crystal, symmetry, system, method, remark, result
alpha-Al₂O₃, R3̄c, "point defect Li_Al, spin magnetic moments of 2 and 1 μB in charge states +2 and +1, respectively", HSE06 hybrid DFT, from an extrapolated curve; such values missed their lab check, "Franck–Condon shift d_FC in charge state +2, from the geometry of charge state +1 1.22 eV; Huang-Rhys parameter for charge state +2, from the relaxed geometry of charge state +1 18"
4H-SiC, P63mc, "Cl on C's site next to a vacancy of Si, on the hexagonal site of C and the quasi-cubic site of Si, net spin 2 μB at charge +1 and 1 μB at charge 0", DD-r²SCAN, the spin is unsure; such values missed their lab check, "Franck–Condon shift d_FC in charge state +1, from the geometry of charge state 0 0.35 eV; Huang-Rhys parameter for charge state +1, from the relaxed geometry of charge state 0 5.1; ħΩ (charge +1, +1/0 configuration coordinate) 58 meV; Franck–Condon shift d_FC in charge state 0, from the geometry of charge state +1 0.35 eV; Huang-Rhys parameter for charge state 0, from the relaxed geometry of charge state +1 5.0; ħΩ (charge 0, +1/0 configuration coordinate) 61 meV"
wurtzite GaN, -, "V_N–O_N, spin magnetic moments of 1 and 0 μB in charge states +1 and 0, respectively", DD-r²SCAN, such values missed their lab check, "Franck–Condon shift d_FC in charge state +1, from the geometry of charge state 0 0.81 eV; Huang-Rhys parameter for charge state +1, from the relaxed geometry of charge state 0 28; ħΩ (charge +1, +1/0 configuration coordinate) 25 meV; Franck–Condon shift d_FC in charge state 0, from the geometry of charge state +1 0.76 eV; Huang-Rhys parameter for charge state 0, from the relaxed geometry of charge state +1 24; ħΩ (charge 0, +1/0 configuration coordinate) 27 meV"
diamond cubic Si, -, "Fᵢ–Pt_Si, spin-polarized, total moment 0 μB at charge state +1 and 1 μB at charge state 0, not the lowest-energy structure but a metastable one at charge state +1", DD-r²SCAN, such values missed their lab check, "Franck–Condon shift d_FC in charge state +1, from the geometry of charge state 0 0.11 eV; Huang-Rhys parameter for charge state +1, from the relaxed geometry of charge state 0 5.7; ħΩ (charge +1, +1/0 configuration coordinate) 20 meV; Franck–Condon shift d_FC in charge state 0, from the geometry of charge state +1 0.11 eV; Huang-Rhys parameter for charge state 0, from the relaxed geometry of charge state +1 5.7; ħΩ (charge 0, +1/0 configuration coordinate) 19 meV"
monoclinic HfO2, P21/c, "Ba on Hf's site next to F on O's site, on the O site with 3 Hf neighbours at a mean 2.08 Å, net spin 1 μB at charge 0 and 0 μB at charge -1", HSE06 hybrid DFT, one charge is never the lowest (negative U); such values missed their lab check, "Franck–Condon shift d_FC in charge state 0, from the geometry of charge state -1 1.20 eV; Huang-Rhys parameter for charge state 0, from the relaxed geometry of charge state -1 49; ħΩ (charge 0, 0/-1 configuration coordinate) 20 meV; Franck–Condon shift d_FC in charge state -1, from the geometry of charge state 0 1.63 eV; Huang-Rhys parameter for charge state -1, from the relaxed geometry of charge state 0 65; ħΩ (charge -1, 0/-1 configuration coordinate) 22 meV"
α-quartz SiO₂, P3₂21, "Zr_Si–Zr_Si, spin-polarized, total moment 0 μB at charge state 0 and 1 μB at charge state -1, not the lowest-energy structure but a metastable one at charge state 0", HSE06 hybrid DFT, the same atoms are lower as another defect; the pair isn't bound at some charges; from an extrapolated curve; such values missed their lab check, "Franck–Condon shift d_FC in charge state -1, from the geometry of charge state 0 1.82 eV; Huang-Rhys parameter for charge state -1, from the relaxed geometry of charge state 0 53"
HfZrO₄, Pc, "point defect Si_Hf, spin-polarized, total moment 0 μB at charge state 0 and 1 μB at charge state -1, not the lowest-energy structure but a metastable one at charge state 0", r2SCAN meta-GGA, from an extrapolated curve; such values missed their lab check, "Franck–Condon shift d_FC in charge state -1, from the geometry of charge state 0 1.47 eV; Huang-Rhys parameter for charge state -1, from the relaxed geometry of charge state 0 50"
wurtzite AlN, P6₃mc, "V_N–V_Al, spin magnetic moments of 1 and 0 μB in charge states -1 and -2, respectively", HISS, a lower electronic state was found; such values missed their lab check, "Franck–Condon shift d_FC in charge state -1, from the geometry of charge state -2 1.21 eV; Huang-Rhys parameter for charge state -1, from the relaxed geometry of charge state -2 28; ħΩ (charge -1, -1/-2 configuration coordinate) 38 meV; Franck–Condon shift d_FC in charge state -2, from the geometry of charge state -1 1.30 eV; Huang-Rhys parameter for charge state -2, from the relaxed geometry of charge state -1 26; ħΩ (charge -2, -1/-2 configuration coordinate) 45 meV"